DFT results

Task: estimate the DFT (LDA) result for an uncharged 180° domain wall in an NbOI2-type monolayer of NbOI2 (at +4% strain along the metal-oxygen chain axis with the other axis held, started between two pairs of chains, two walls per 4 cells) (remark: not checked against measurements; the wall may be at a saddle, and functionals differ widely).
Answer: domain wall energy (negative if stripe domains are favored) 0.42 meV/Å, wall width (from the steepest gradient between rows) 4.3 Å and maximum polar displacement between domain walls normalized to the single-domain value 1